## PdRh2Zr (P4/mmm, No. 123)
HSE06 results
volume: 15.2 Å³ per atom

## SnHfCd2O6 (R3, No. 146)
HSE06 results
volume: 12.6 Å³ per atom

## ScAlN2 (P4/nmm)
r²SCAN+D3(BJ) results
volume: 9.9 Å³ per atom

## Sr3Ca5Ru2N8 (P1)
GGA-PBEsol results
volume: 15.8 Å³ per atom